Formula & Symmetry & System & Method & Remark & Result \\
\hline
monoclinic HfO$_2$ & P2$_1$/c & Si incorporated on the Hf sublattice complexed with W incorporated on the Hf sublattice (SiHf–WHf), net magnetization 1 μB (q = -1), 2 μB (q = -2), metastable geometry for q = -1 & HSE & may be a broken-symmetry spin state & E(-/2-) - E$_{VBM}$ 4.82 eV; E$_{CBM}$ - E(-/2-) 0.90 eV \\
Nb5 cluster on Ta(110) & - & most stable cluster geometry obtained, surface reaction not included & GGA-PBEsol & the same calculation in r2SCAN+rVV10 missed its lab check; the program warned about an electronic state & energy released per atom on forming the adsorbed cluster from free gas-phase atoms (positive if exothermic) 7.23 eV \\
the aqueous cleavage of the Si-F bond of Si(OH)3-F by OH⁻ & - & 4 further explicit waters, etchant at 1 mol/L, associative path & ωB97M-V/SMD//B3LYP-D4 & this method missed its lab check & ΔG$_{RC}$ relative to isolated reactants (T = 25 °C) -23.5 kJ mol⁻¹; Gibbs free energy of the first transition state (Si-O bond formation and 2 H transfers) relative to the separated reactants at 25 °C 22.4 kJ mol⁻¹; ΔG of the adduct intermediate with respect to the separate reactants at 25 °C -22.9 kJ mol⁻¹; ΔG‡(TS2) with respect to the separated reactants for Si–F bond scission at 25 °C -9.3 kJ mol⁻¹; relative free energy of the product complex (PC) at 25 °C, with the sum of the isolated reactants set to zero -38.7 kJ mol⁻¹ \\
reaction W(C$_6$H$_6$)$_2$(g) + 3 N$_2$H$_4$(g) → W(s) + C$_6$H$_6$(g) + 6 HCN(g) + 6 H$_2$(g) & - & - & r2SCAN+rVV10//rev-vdW-DF2 & this method missed its lab check, putting depositions too far uphill & reaction energy (electronic) 5.52 eV; Δ$_r$G at 200 °C, p$_i$ = 1 bar for every gas -2.40 eV; Δ$_r$G at 300 °C, p$_i$ = 1 bar for every gas -3.70 eV; Δ$_r$G at 400 °C, p$_i$ = 1 bar for every gas -5.01 eV \\
(10-10) face of AlN whose topmost Al atoms each carry one NH$_2$ and whose topmost N atoms each carry one H & - & band of the scissor of NH2 bonded to Al (mixed with the scissor of NH2 bonded to Hf; 4 modes per cell) at the reacting site before the step N-H* + N-Hf(NH2)3* → (N)2Hf(NH2)2* + NH3 (earlier: HfCl4 binds at N-H and loses Cl as HCl, then NH3 replaces the grafted group's Cl with NH2, releasing HCl (three times)), 0.9 nm² surface cell & rev-vdW-DF2 & not checked against measurements & surface-normal component of the infrared intensity per cell 40 km/mol \\
amorphous In-Ga-Zn oxide (In:Ga:Zn = 1:1:2) & - & O atom (bonded to 1 In and 2 Zn; 2.90 Å from the defect) at an O vacancy (charge 0; the missing O was bonded to 2 Ga and 1 Zn; nearest metals Ga at 1.5 Å, Ga at 1.7 Å, Zn at 2.0 Å, Zn at 3.5 Å and Ga at 3.6 Å) & r²SCAN & such values missed their lab check; a learned potential made the glass & C_Q (e²qQ/h) of ¹⁷O 3.55 MHz; quadrupole asymmetry parameter η 0.55 \\
BN & F-43m & interstitial H next to interstitial H, charge 0, C3v symmetry, atom: the defect's H nearest to B, with 1 B as neighbours & r²SCAN & - & Einstein wavenumber ν̃_E in the stiffest direction with the remaining atoms held fixed 3167 cm-1; single-atom vibrational frequency along the axis of intermediate stiffness with all other atoms frozen 1828 cm-1; single-atom vibrational frequency in the softest direction with all other atoms frozen 1816 cm-1 \\
amorphous gallium zinc oxide with an atomic Ga:Zn ratio of 1:5 & - & O atom (bonded to 2 Ga and 2 Zn; to 1 Ga and 2 Zn without the defect; 2.68 Å from the defect) at an O vacancy holding two H (charge 0; as two H on metals; the missing O was bonded to 4 Zn; nearest metals Zn at 2.0 Å, Zn at 2.1 Å, Zn at 2.4 Å, Zn at 2.8 Å and Zn at 2.9 Å) & HSE06 on r2SCAN geometries & such values missed their lab check; a learned potential made the glass; includes a lasting rearrangement of the glass & C_Q (e²qQ/h) of ¹⁷O 1.76 MHz \\
amorphous In-Ga oxide (In:Ga = 1:5) & - & O atom (neighbours Ga at 1.90 Å (which has 4 O), Ga at 1.98 Å (4 O), Ga at 2.01 Å (4 O); 1.87 Å from the defect) at an O vacancy (charge +2; the missing O was bonded to 3 Ga; nearest metals Ga at 1.8 Å, Ga at 1.9 Å, Ga at 3.3 Å, Ga at 3.5 Å and Ga at 3.6 Å), 1 eV broadening, energy scale calibrated to ZnO's measured peak & r2SCAN with half a core hole & not checked against measurements; a learned potential made the glass; includes a lasting rearrangement of the glass & O K-edge XANES peak height (absolute cross section, peak 1 of 4) 1.92 Mb; σ$_{peak}$ (O K-edge, 2nd of 4 peaks) 0.68 Mb; oxygen K-edge X-ray absorption cross section at peak 3 of 4 0.66 Mb; O K-edge absorption cross section at the 4th of 4 peaks 0.72 Mb \\
gas-phase dissociation InCl(NEt2) → InCl + NEt2 & - & - & CCSD(T)//ωB97X-D3(BJ) & not checked against measurements & dissociation energy at 0 K 0.53 eV \\
the reaction cyclo[CH2CH2CH2CH2CH2CH2]* → cyclo[CH2CH2CH2CH2CH2CH]* + H* on Mo/Si-terminated tetragonal MoSi2(110) & - & - & r2SCAN+rVV10//rev-vdW-DF2 & the same calculation in rev-vdW-DF2 missed its lab check & energy barrier for the surface reaction from the adsorbed initial state 1.14 eV; transition-state energy relative to the gas-phase reactant 0.42 eV \\
Ni & Fm-3m & (3 -1 1) surface, unreconstructed, vicinal to (100) & r2SCAN+rVV10 on rescaled PBEsol geometries & not checked against measurements & surface formation energy 2.9 J/m^2 \\
the reaction HCOOH* → HCOO* + H* on Ir(111) precovered with 2.9 CH2CHCH2 per nm² & - & 1.03 nm² cell & harmonic transition-state theory on rev-vdW-DF2 & this method missed its lab check on clean surfaces' barriers & log10 of the forward rate constant in s⁻¹ at 200 °C 12.6; log10 of the forward rate constant in s⁻¹ at 300 °C 12.6; log10 of the forward rate constant in s⁻¹ at 400 °C 12.6; log10 k$_b$ (s⁻¹ per site, unit coverages) at 300 °C 6.6 \\
α-cristobalite SiO$_2$(101) slab bearing 4.9 single silanols (≡Si-OH) per square nanometer of surface & - & band of the torsion of OH bonded to Si (the 3rd highest in wavenumber of 3 such; one mode per cell) at the reacting site after the step Si-O-H* + HfCl4 → Si-O-HfCl3* + HCl (earlier: SiCl4 binds at O-H and loses Cl as HCl, then H2O replaces the grafted group's Cl with OH, releasing HCl (three times)), 1.6 nm² surface cell & GGA-PBEsol & not checked against measurements; the product may have lower forms; less sure, as it couples to atoms that were held; rough, from few k-points & IR band intensity per simulation cell (sum over both field directions parallel to the surface) 64 km/mol \\
amorphous mixed oxide of indium, gallium and zinc in the atomic proportions 1:2:1 & - & Zn atom (bonded to 5 O; to 4 O without the defect; 3.97 Å from the defect) at an O vacancy (charge 0; the missing O was bonded to 1 In, 1 Ga and 1 Zn; nearest metals Ga at 1.6 Å, Zn at 1.8 Å, In at 2.5 Å, Zn at 3.2 Å and Ga at 3.3 Å) & HSE06 on r2SCAN geometries & such values missed their lab check; a learned potential made the glass & QCC C_Q for Zn-67 -21.4 MHz \\
GaAlAs2 (P-4m2) with Zn on 6.25% of the Al sites (6.8×10²⁰ cm⁻³) & - & ordered alloy, periodic array of neutral dopants, at the undoped r2SCAN lattice & r²SCAN & not checked against measurements & mean normal strain (ε$_{xx}$ + ε$_{yy}$ + ε$_{zz}$)/3 on freeing the cell -0.025 %; (c − c₀)/c₀ expected on cell optimisation 0.024 %; in-plane lattice strain (⊥ c) on relaxing the cell -0.049 %; ratio of linear lattice strain to dopant concentration, ε/N -0.36 Å3; computed ΔE$_g$ from dopant-induced strain only 0.001 eV \\